Calculated properties

Compound & Space group & Theory & Calculated max. energy gap near EF [eV] & Calculated highest occupied to lowest unoccupied eigenvalue gap [eV] \\
\hline
In2BP3 & I-4m2, No. 119 & mBJ & 1.046 & 1.046 \\